At the PET-OMat-S (machine-learned potential) level, VHfTaC3 (P-3m1) shows an E_form of -0.69 eV/atom.

At the MACE-MPA-0 (machine-learned potential) level, WMoO6 (P4/nmm) shows a cell volume per atom of 14.6 Å³/atom.

At the r2SCAN level, V2Mn5SbO12 (C2/m) shows a largest local magnetic moment (spin contribution) of 4.400 Bohr magnetons.

According to GFN1-xTB (tight binding), In4PAs2Sb (P3m1) (P3m1 order with 40% unlike pairs) has a cell volume per atom of 29.1 Å³/atom.